Calculated properties

scotlandite (lead sulfite); r²SCAN; formation energy: -1.45 eV per atom [experimental value: PbSO3 (phase not stated): formation enthalpy -669.9 kJ/mol (298 K)]
F6 K1 Mn1 Rb1 in F-43m, V_Rb^{×}, 36-atom cell; HSE06; theoretical widest gap near the Fermi level: 5.135 eV; theoretical gap between filled and empty levels: 0.000 eV; net spin moment of the cell: 11 μB; largest spin moment on one atom: 2.736 μB
ordered CoPTe0.625Se0.375 in P1; PBEsol; bulk modulus: 140 GPa
Al1 As3 In5 Sb3 (010) in Amm2, 8.6 Å film; HSE06; theoretical band gap: 0.00 eV